Computed values

formula  symmetry  functional  electron effective mass mn* (density of states) [m0]  300 K effective density of conduction-band states NC [cm⁻³]  energy of the next same-spin conduction band above the lowest conduction band [eV]  mh* [m0]  hole DOS mass mdh [m0]  300 K effective density of valence-band states NV [cm⁻³]
TlSr2CoO5  Cmc21  r2SCAN+U  0.58  1.1e+19  0.18  5.2  7.1  4.7e+20